Task: estimate the r2SCAN+rVV10 result for the etch step (*Si)(*SiH)2SiH + I(g) → (*Si)(*SiH)2Si• + HI(g) (I• taking H) on Si(110):H (1 H per top Si) (1.25 nm² cell) (remark: not checked against measurements; without the halogen atom's spin-orbit coupling).
Answer: ΔE_ads prior to reaction (< 0 when bound) -0.50 eV and ΔE_rxn with reactants and products at infinite separation 0.07 eV

Task: estimate the HSE06-D3(BJ)//r2SCAN+rVV10 result for the reaction O-GeMe3* + H → O-GeMe2* + CH4 (ligand's removal by a hydrogen atom; following O-H* + GeMe4 → O-GeMe3* + CH4; the grafted Ge is bonded to one O of the surface) on low-cristobalite SiO2(101) carrying 4.9 single (Q³) SiOH groups per 100 Å² (1.63 nm² cell) (remark: not checked against measurements).
Answer: ΔE_ads of the pre-reaction complex (negative when bound) 0.00 eV, reaction energy with reactants and products at infinite separation -1.08 eV, reaction energy from isolated reactants to adsorbed products (before desorption) -1.27 eV and ΔE for desorption of the volatile product 0.19 eV

Task: estimate the r2SCAN+rVV10 result for the etch step (*Ge)3GeBr + HF(g) → (*Ge)3GeF + HBr(g) (HF replacing Br) on (111) surface of germanium with one Br atop every top-layer Ge atom (1.25 nm² cell) (remark: not checked against measurements).
Answer: ΔE_ads before reaction (negative if bound) -0.21 eV, ΔE (separated reactants → separated products) 0.48 eV, reaction energy from the separated reactants to the adsorbed products, before desorption 0.20 eV and desorption energy of the gaseous reaction product 0.28 eV

Task: estimate the RPBE//r2SCAN+rVV10 result for the reaction Si2Cl6 → SiCl3* + SiCl3* (dissociative adsorption; SiCl3 = trichlorosilyl) on bare wz-ZnO(10-10) surface (1.34 nm² cell) (remark: not checked against measurements).
Answer: adsorption energy of the reactant before it reacts (negative values mean binding) -0.12 eV and energy of reaction, from isolated reactants to product -0.90 eV

Q: What does rev-vdW-DF2//r2SCAN+rVV10 give for the etch step *Ga + *NH2 + HF(g) → *Ga-F + NH3(g) (HF turning NH2 into NH3; once the site has reacted with 1 HF) on GaN(10-10) facet whose top Ga atoms each carry one NH2 and whose top N atoms each carry one H (0.99 nm² cell) (remark: not checked against measurements)?
A: The ΔE_ads prior to reaction (< 0 when bound) is -0.66 eV, the ΔE_rxn with reactants and products at infinite separation is -0.50 eV, the ΔEr for the most favorable site identified (isolated reactants → isolated products) is -0.93 eV and the reaction energy from separated reactants to adsorbed products is -0.65 eV.

Task: estimate the ωB97M-V//r2SCAN+rVV10 with a CCSD(T) cluster correction result for the etch step (*N)2(*NH)SiF + HF(g) → (*N)(*NH)SiF2 + *NH (HF breaking the Si-N back bond (to *N)) on NH2/NH-terminated β-Si3N4(0001) (6.0 and 6.0 nm⁻², respectively) (1.50 nm² cell) (remark: not checked against measurements).
Answer: ΔE_ads before reaction (negative if bound) -0.64 eV and reaction energy referenced to the separated reactants 0.14 eV

Q: What does RPBE//r2SCAN+rVV10 give for the etch step CF3I(g) → CF3 (on 1 O and 1 Ti) + I (on 1 Ti) (CF3I breaking its C-I bond) on bare anatase TiO2(101) (1.16 nm² cell) (remark: not checked against measurements)?
A: The ΔE_ads prior to reaction (< 0 when bound) is 0.24 eV and the ΔE_rxn from isolated reactants to product is -0.05 eV.

Q: What does RPBE//r2SCAN+rVV10 give for the reaction O-H* + Ge(NMe2)4 → O-Ge(NMe2)3* + HNMe2 (first ligand exchange) on hydroxylated α-Al2O3(0001), with 15.3 bridging OH per nm² (1.37 nm² cell) (remark: not checked against measurements)?
A: The ΔE_ads of the pre-reaction complex (negative when bound) is 0.57 eV, the reaction energy with reactants and products at infinite separation is 0.90 eV, the E(separated products) − E(separated reactants) at the best site found is 0.80 eV, the reaction energy from isolated reactants to adsorbed products (before desorption) is 1.14 eV and the ΔE for desorption of the volatile product is -0.24 eV.

Q: What does RPBE//r2SCAN+rVV10 give for the etch step SF4(g) → F (on 2 In) + SF3 (on 1 O) (SF4 breaking its S-F bond) on clean (111) face of In2O3 in the bixbyite structure (1.78 nm² cell) (remark: not checked against measurements)?
A: The ΔE_ads prior to reaction (< 0 when bound) is 0.28 eV and the ΔE_rxn from isolated reactants to product is -0.95 eV.

Task: estimate the RPBE//r2SCAN+rVV10 result for the reaction H2S(g) → SH* + H* (dissociative adsorption; SH goes to the Ga atom and H to the As atom) at two top atoms that face each other across a trough (bare Ga and bare As) on clean GaAs (110) (1.35 nm² cell) (remark: not checked against measurements).
Answer: adsorption energy of the reactant before it reacts (negative values mean binding) -0.24 eV and energy of reaction, from isolated reactants to product -0.07 eV

Task: estimate the rev-vdW-DF2//r2SCAN+rVV10 result for the ligand transfer F* + Zn(CH3)2 → CH3* + ZnF(CH3), which hands CH3 to the added Al atom (originally bonded to 5 F) on α-AlF3(01-12) with one extra AlF3 formula unit (1.92 nm² cell) (remark: not checked against measurements).
Answer: ΔE_ads before reaction (negative if bound) -0.67 eV, ΔE (separated reactants → separated products) 0.59 eV, reaction energy from the separated reactants to the adsorbed products, before desorption -0.69 eV and desorption energy of the gaseous reaction product 1.28 eV